Task: estimate the DFT-r2SCAN result for the (As_Si–O_C) defect complex in 4H-SiC (4H polytype, charge +1, Cs symmetry, atom: the defect's O, with 3 Si as neighbours).
Answer: single-atom (Einstein) wavenumber (stiffest axis, with all other atoms held) 544 cm-1, single-atom (Einstein) wavenumber (middle axis, with all other atoms held) 524 cm-1 and single-atom (Einstein) wavenumber (softest axis, with all other atoms held) 450 cm-1

Task: estimate the DFT-r2SCAN result for a vacancy of B next to interstitial H in BN in F-43m (charge -1, C1 but nearly C3v symmetry, atom: the defect's H, with 1 N as neighbours).
Answer: single-atom (Einstein) wavenumber (stiffest axis, with all other atoms held) 2946 cm-1, single-atom (Einstein) wavenumber (middle axis, with all other atoms held) 1275 cm-1 and single-atom (Einstein) wavenumber (softest axis, with all other atoms held) 1016 cm-1